crystal  symmetry  case  method  remark  surface energy [J/m²]
ordered Ba0.5Ca0.5PtGa(11-20)  No. 164  6.6 Å thick film  SevenNet-l3i5 (machine-learned potential)  -  0.69
Ta2NbV2C5(110)  No. 139  8.7 Å thick film  HSE06  doubtful: it includes the strain energy of another functional's geometry  1.38
ZnRh4Sc3(10-10)  No. 166  6.4 Å thick film  HISS  doubtful: it includes the strain energy of another functional's geometry  2.10
TiMoAlC  P63mc  (11-20) surface, 4.5 Å film  HSE06  doubtful: it includes the strain energy of another functional's geometry  2.69
AlZn3Zr4(110)  No. 123  10.8 Å thick film  LDA  doubtful: it includes the strain energy of another functional's geometry  1.91
Ga2PBi  I-42d  (110) surface, 8.3 Å film  HISS  doubtful: it includes the strain energy of another functional's geometry  0.60
Sr2Ni4GeSi  P-3m1  (10-10) surface, 3.5 Å film  GAM  doubtful: it includes the strain energy of another functional's geometry  1.25
Al6Co5Ru(010)  No. 65  6.0 Å thick film  r²SCAN  -  2.62
NiFe2As(100)  No. 139  5.2 Å thick film  r²SCAN  -  1.69
SrRhNiSb2  P4/nmm  (100) surface, 8.9 Å film  GGA-PBEsol  -  0.86
PdNbTiHf(110)  No. 99  4.6 Å thick film  PET-MAD-S 1.6 (machine-learned potential)  -  1.93
Mg5Rh6Sn  Cmmm  (010) surface, 13.1 Å film  GGA-PBEsol  -  1.78
AuBaGe2(001)  No. 63  8.9 Å thick film  GGA-PBEsol  -  0.78
In2SbSe(110)  No. 123  14.8 Å thick film  MACE-MPA-0 (machine-learned potential)  -  0.22
CdMg2O3(010)  No. 9  15.1 Å thick film  MACE-MPA-0 (machine-learned potential)  -  1.03
ordered GaP0.6As0.4(010)  No. 8  3.9 Å thick film  r²SCAN  -  0.64
Hf2CSe(11-20)  No. 160  5.1 Å thick film  HSE06  doubtful: it includes the strain energy of another functional's geometry  2.15
AuFeSr2O6(11-20)  No. 148  5.6 Å thick film  MACE-MPA-0 (machine-learned potential)  not the ground state  0.56
LaIn6  P4/nbm  (100) surface, 9.8 Å film  MACE-MPA-0 (machine-learned potential)  -  0.54
ZrPbO3(001)  No. 14  11.3 Å thick film  r2SCAN+rVV10  -  0.82
SnC  R-3m  (11-20) surface, 3.5 Å film  r2SCAN+rVV10  doubtful: it includes the strain energy of another functional's geometry  0.76
PtB(10-10)  No. 164  10.6 Å thick film  SevenNet-0 (machine-learned potential)  -  1.32
ScS(10-10)  No. 194  9.2 Å thick film  r²SCAN  -  0.98
NiRu4Y5(101)  No. 123  6.6 Å thick film  LDA  doubtful: it includes the strain energy of another functional's geometry  2.20
SnHgS(11-20)  No. 156  5.9 Å thick film  HSE12  doubtful: it includes the strain energy of another functional's geometry  0.04
In4Sr2Ba3(10-11)  No. 164  18.4 Å thick film  HSE06  doubtful: it includes the strain energy of another functional's geometry  0.49
IrB(010)  No. 62  7.6 Å thick film  GGA-PBEsol  -  2.44
Cr2Al  P-3m1  (10-10) surface, 10.5 Å film  MACE-MPA-0 (machine-learned potential)  -  2.79
CoAs2O6(11-20)  No. 162  9.6 Å thick film  PET-OMat-S (machine-learned potential)  not the ground state  1.07
CaKAs(100)  No. 129  10.1 Å thick film  r²SCAN  -  0.51
BiPbCsCl6(11-20)  No. 149  3.7 Å thick film  PET-OMat-S (machine-learned potential)  -  0.15
Bi2SeO6  Ccce  (110) surface, 5.3 Å film  HISS+SOC  doubtful: it includes the strain energy of another functional's geometry  0.06